- SrPbMgO2ICl [Cm]: DFT-HSE06 mean distance from the Mg site to its 2 nearest neighbours 1.929 Å